First-principles data

| formula | symmetry | case | functional | remark | result |
|---|---|---|---|---|---|
| ZrTi$_2$N$_2$O | I4mm, tetragonal | - | PBE+U | - | computed VBM–CBM gap 0.00 eV |
| HfSnGe$_2$Si$_2$N$_8$ | P1, triclinic | V$_\text{Si}$[0] defect (site 2 of 2), 28-atom cell | DFT-PBEsol | doubtful | computed largest gap near E$_F$ 0.845 eV |
| Mn$_2$FeGe | Ama2, orthorhombic | (100) slab, 4.2 Å film | DFT-PBE | - | average distance from each atom to its closest neighbor 2.499 Å; height difference between the highest and lowest nuclei in the film 2.586 Å; shortest interatomic distance 2.367 Å |
| Sc$_2$BC$_2$ | I4/mmm, tetragonal | B$_\text{C}$[0] defect, under -0.75% of biaxial strain in the (001) plane, 25-atom cell, from the pure elements | DFT-PBEsol | - | E$_{form}$ 1.23 eV |
| rutile vanadium dioxide | - | (100) slab, 9.1 Å film | DFT-PBE | - | surface energy 0.59 J m-2 |
| ordered InTe$_{0.25}$S$_{0.75}$ | - | two-dimensional structure | r²SCAN+D3(BJ) | doubtful: it includes the strain energy of another functional's geometry | alloy formation energy referenced to the corresponding InTe and InS sheets 21.70 meV per atom |
| InGa$_2$Al$_3$P$_6$ | Cm, monoclinic | V$_\text{Al}$[0] defect (site 3 of 3), 36-atom cell | DFT-PBEsol | - | average outward displacement of the defect's nearest neighbors -0.650 Å; greatest distance moved by any host atom 2.184 Å |
| Ca$_2$BiNbO$_6$ | Amm2, orthorhombic | La$_\text{Ca}$ defect, 1 in 8 | r²SCAN+rVV10 | doubtful: it includes the strain energy of another functional's geometry | ΔE$_{sub}$ -0.29 eV |
| C54-titanium disilicide | - | (001) slab, 4.3 Å film | DFT-r2SCAN | - | surface energy 1.92 J m-2 |
| ordered Mg$_{0.5}$Zn$_{0.5}$O | Pmc2$_1$, orthorhombic | (010) slab, 11.2 Å film | optB88-vdW | doubtful: it includes the strain energy of another functional's geometry | surface energy 1.65 J m-2 |
| β1-NiZn | P4/mmm | (110) surface, 7.5 Å film | DFT-r2SCAN | - | WF 4.54 eV |
| rock-salt cerium monosulfide | - | (110) slab, 10.1 Å film | DFT-PBE | - | surface energy 1.22 J m-2 |